## gas-phase reaction Y(OiPr)3 + NH3 → Y(NH2)(OiPr)2 + iPrOH
PBE0-D3(BJ) results
modulus of the imaginary harmonic frequency of the transition structure: 432 1/cm
transition-state N-H bond length (bond being broken): 1.486 angstrom
transition-state Y-O bond length (bond being broken): 2.293 angstrom
O···H separation in the TS structure for the nascent bond: 1.102 angstrom
Y···N separation in the TS structure for the nascent bond: 2.305 angstrom

## non-crystalline In–Ga–Zn oxide with [In]:[Ga]:[Zn] = 1:1:4, O atom (neighbours Zn at 1.91 Å (which has 4 O), Zn at 1.94 Å (4 O), Zn at 1.95 Å (3 O), Zn at 2.09 Å (4 O); 3.51 Å from the defect) at an O vacancy (charge +1; the missing O was bonded to 4 Zn; nearest metals Zn at 1.9 Å, Zn at 2.1 Å, Zn at 2.3 Å, Zn at 3.1 Å and In at 3.5 Å)
HSE06 on r²SCAN geometries results
remark: not checked against measurements; a learned potential made the glass; this form is never the stable one in HSE06
isotropic component of the ¹⁷O hyperfine tensor: -32.3 MHz
principal ¹⁷O hyperfine coupling constant of smallest magnitude: -24.9 MHz
¹⁷O HFC tensor principal value of intermediate magnitude: -25.1 MHz
principal ¹⁷O hyperfine coupling constant of largest magnitude: -46.9 MHz

## silicon-rich hydrogenated amorphous silicon nitride (SiN:H) with 13% H (modelled as Si52N56H16), reaction Si-H + HF → Si-F + H2 of one molecule with one Si-H bond, at one 1.48 Å bond picked as typical, with the attacked Si bonded to 1 H and 3 N, and the leaving H to 1 Si
rev-vdW-DF2 on r²SCAN+rVV10 geometries results
remark: the same calculation in r2SCAN+rVV10 missed its lab check on reaction energies; the glass is a bond-switching model
E_products − E_reactants (free molecule and empty glass as reactants, byproduct removed to the gas phase): -1.37 eV

## hydroxylated α-cristobalite SiO₂(101) with 4.9 single silanols per nm², reaction Y-O-H* + Hf(NMe2)4 → Y-O-Hf(NMe2)3* + HNMe2 (next cycle's ligand exchange; following O-H* + YCp3 → O-Y(C5H5)2* + CpH and then O-Y(C5H5)2* + H2O → O-Y(C5H5)(OH)* + CpH and then O-Y(C5H5)(OH)* + H2O → O-Y(OH)2* + CpH; the grafted Y is bonded to three O and one OH of the surface), surface cell area 1.63 nm²
RPBE//r²SCAN+rVV10 results
remark: r2SCAN+rVV10 missed its lab check on barriers; a barrierless path may exist; a lower path may exist; a surface group had already gained or lost an atom, unlike in the equation; the reference surface relaxed to a lower form; the starting fragment isn't quite the equation's
surface reaction barrier from the adsorbed reactant, E_act: 0.27 eV
E_TS relative to separated reactants: 0.32 eV
ΔE‡_rev (adsorbed products): 0.76 eV

## polar orthorhombic (Pca21) Hf0.5Zr0.5O2 with La on 6.25% of the cation sites, compensating vacancies on 1.56% of the O sites and uncompensated vacancies on 3.12% of the O sites, stress-free, one quasi-random Hf15Zr15La2O61 cell, single domain, axis 1 the long one and 3 along the polarization as counted from fluorite
GGA-PBEsol results
remark: not checked against measurements; the gap is narrow, which makes responses unsure
piezo coefficient d33: -3.5 pm/V
piezo coefficient d31: -1.7 pm/V
piezo coefficient d32: -2.7 pm/V
piezo coefficient d15: -3.5 pm/V
piezo coefficient d24: 7.2 pm/V
effective piezoelectric coefficient d33,f of a clamped film along c: -5.01 pm/V

## the gas-phase reaction BH2N(C(CH3)(NCH3))(CH3) → CH3NC(CH3)NCH2 + BH3
transition-state theory on ωB97M(2)//PBE0-D3(BJ) with Lindemann falloff results
remark: the same calculation in ωB97M-V missed its lab check on main-group rates; the saddle lies below the separated products
log10 of an upper bound on the rate constant in s⁻¹ at 300 °C, in 100 Pa of N₂: -6.1

## cyclo[CH₂CH₂CH₂CH₂CH₂CH₂CHCH](ads) → cyclo[CH₂CH₂CH₂CHCH₂CH₂CHCH](ads) + H(ads) on the Al-terminated (001) surface of θ-CuAl₂
RPBE//rev-vdW-DF2 results
remark: not checked against measurements
reaction energy relative to isolated adsorbed species, without coadsorbate interactions: 0.84 eV

## amorphous Si₃N₄ with 4.3×10¹⁴ cm⁻² NH₂ and 4.3×10¹⁴ cm⁻² NH, reaction [CH3O3S]* + Ru(tmm)(CO)3 → [CH3O3S]Ru(tmm)(CO)2* + CO (Ru(tmm)(CO)3 = tricarbonyl(trimethylenemethane)ruthenium) at a full inhibitor layer of methanesulfonic acid (bound by MeSO3H + NH2* → CH3SO3* + NH3; 3.4 per nm²), 10 Pa gas pressure, 1.16 nm² cell
transition-state theory on HSE06-D3(BJ)//r²SCAN+rVV10 results
remark: not checked against measurements; its edge-sharing tetrahedra may be unusually reactive; one patch of a glass that a learned potential made; the slab has a lower form; with estimated vibrations
E_A (Arrhenius) for volatile product desorption at 250 °C: 0.13 eV
common logarithm of k_des in s⁻¹ for the volatile product at 250 °C: 12.4